DFT results

1. Ta3W2Nb [Cmm2]: HISS calculated E_gap 0.00 eV
2. tetragonal YRhSi [P4/nmm, no. 129]: HSE06 calculated E_gap 0.00 eV